| compound | symmetry | system | method | result |
|---|---|---|---|---|
| RaZn7Sc16O32 | P-43m | compare: mixture | LDA | V<sub>LDA</sub> 11.76 Å^3/atom; LDA-calculated formation enthalpy ΔH<sub>f</sub> at 0 K -3.265 eV atom⁻¹ |
| orthorhombic LaTaO<sub>4</sub> | No. 33 | - | DD-r2SCANH with spin-orbit coupling | energy by which the lowest direct gap exceeds the band gap with the DD-r2SCANH functional 0.00 eV |